DFT results

According to PBEsol, La/V co-substituted rutile TiO2 (1 La and 1 V per 16 f.u., each replacing one Ti) (lowest-energy configuration found, relaxed to zero stress, space group P1, ideal rutile axes with a ≤ b, single domain at 0 K and constant strain) (remark: the same calculation in r2SCAN+rVV10 missed its lab check; the rutile cell is partly reconstructed; the rutile cell can't hold a distortion that may lower it; the cell is polar, so this may be a frozen ferroelectric's response; undoped rutile TiO2 comes out much too soft) has a lowest principal static k-value of 75.2, a principal static dielectric constant ε2 (ε1 ≤ ε2 ≤ ε3) of 187 and a largest eigenvalue of the static dielectric tensor of 210.
At the LAK on r²SCAN geometries level, a Ga atom (bonded to 4 O; 3.52 Å from the defect) at an O vacancy holding one H (charge -1; as H on metal; the missing O was bonded to 3 Ga; nearest metals Ga at 1.7 Å, Ga at 1.8 Å, Ga at 2.2 Å, Zn at 2.9 Å and Ga at 3.1 Å) in amorphous Ga-Zn-O with Ga:Zn = 2:1 (remark: such values missed their lab check; a learned potential made the glass; metals trap two of the electrons) shows a ⁷¹Ga quadrupolar coupling constant C_Q of 14.0 MHz.